First-principles data

- BeCd3S2Se2 [R3m], -0.5% biaxial strain in the (10-10) plane: DFT (PBEsol) (remark: doubtful) low-frequency dielectric constant 10.2
- rubidium yttrium bismuth telluride (Rb2YBiTe4) [No. 10]: DFT (PBEsol) low-frequency dielectric constant 18.4
- CaMg2AsP [No. 164], 2:2 superlattice: DFT (PBEsol) low-frequency dielectric constant 15.3
- Mg2SnSiN4 [No. 121], -1.5% [100] uniaxial strain: DFT (r2SCAN) low-frequency dielectric constant 8.9
- Lu3Se2SF3 [No. 155]: DFT (r2SCAN) low-frequency dielectric constant 19.9
- Zn4S2SeTe [No. 8]: DFT (PBEsol) (remark: doubtful) low-frequency dielectric constant 10.1
- SrSb2SnO6 [R3], +4.5% uniaxial strain along [0001]: DFT (PBEsol) low-frequency dielectric constant 8.4
- lanthanum yttrium oxide (LaYO4) [No. 1]: DFT (PBEsol) low-frequency dielectric constant 15.0